optB88-vdW gives rock salt CaSe (under uniaxial strain of +2.25% in the [001] direction) a hole effective mass mh* harmonically averaged over directions of 0.400 mₑ, a strain energy of 4.135 meV atom⁻¹ and a uniaxial stress σ (positive in tension) of 2.170 GPa.

WC predicts that Li (Im-3m) (-1.5% biaxial strain in the (001) plane) has an in-plane ρλ product of 9.355 10⁻¹⁶ Ω m², a ρλ along the c-axis of 9.435 10⁻¹⁶ Ω m², a strain energy of 0.122 meV atom⁻¹ and a mean biaxial stress (tension positive) of -0.032 GPa.

DFT-PBEsol predicts that HgS (P3121, trigonal) has a calculated electronic band gap of 0.00 eV. As measured, it has a band gap of 2.03 eV (α, direct).

DFT-PBEsol gives Hf2ZrC3 (P-3m1, trigonal) a ΔEf of -1.00 eV/atom.

DFT-PBEsol predicts that La2Se2S (P-3m1, trigonal) (remark: doubtful: it relaxed to a cell whose proportions differ from the given one's by over 8%) has a bulk modulus B of 58 GPa.

DFT (LDA) gives zinc-blende InP (F-43m) (+2% uniaxial strain along [111]) a lowest optical phonon frequency at Γ (imaginary shown as negative) of 297.6 cm⁻¹.

DFT-PBEsol gives SrMg2As2 (P-3m1, trigonal) a lowest optical phonon frequency at Γ (imaginary shown as negative) of 106.4 cm⁻¹, an isotropic average of the lattice thermal conductivity tensor at 300 K of 7.359 W m⁻¹ K⁻¹, a κL (⊥ c, 300 K) of 7.476 W m⁻¹ K⁻¹, a lattice thermal conductivity κL along c at 300 K of 7.124 W m⁻¹ K⁻¹ and an average κL at 300 K (isotopically pure) of 7.442 W m⁻¹ K⁻¹.

PET-OMAD-S (machine-learned potential) gives monoclinic ZrO2 (P21/c) (at 3 GPa) (remark: without LO-TO splitting) a highest-frequency Γ mode without LO–TO splitting of 726 cm⁻¹. As measured, ZrO2 (monoclinic, P21/c) at ambient pressure has a highest zone-centre phonon of 757 cm⁻¹ (highest Raman-active mode, Raman spectroscopy).